DFT results

Q: What does PBEsol on HSE06 geometries give for an O vacancy with 2 N in place of 2 O beside it (charge +5; spin moment 1 μB; 4.0 Å into the amorphous InGaZnO4 from the interface; nearest its centre are N at 1.0 Å, N at 1.0 Å and O at 2.6 Å) in a stack of amorphous InGaZnO$_{4}$ capped with amorphous SiO$_{2}$ (model no. 2) (remark: atoms' shifts narrowly missed their lab check; one small model of the interface; includes a wider rearrangement of the stack; an unsure alignment; atoms move off their sites; the defect has rebonded away from its first site)?
A: The initial-state O 1s BE with the defect minus that without it, for one atom 2.6 Å from the defect center is 1.62 eV, the initial-state contribution to the defect-induced O 1s binding-energy shift ΔE$_{B}$ of an individual atom 2.8 Å from the defect center (algebraically 3rd highest of 3 distinct shifts at that distance) is 0.41 eV, the defect-induced O 1s BE shift without final-state effects (one atom 2.8 Å from the defect center, 2nd highest signed value of the 3 site types there) is 0.47 eV, the initial-state O 1s BE shift due to the defect for the atom with the highest of 3 distinct values 2.8 Å from its center is 0.63 eV, the initial-state Ga 2p BE with the defect minus that without it, for one atom 3.0 Å from the defect center is 1.06 eV and the initial-state In 3d BE with the defect minus that without it, for one atom 3.2 Å from the defect center is 1.15 eV.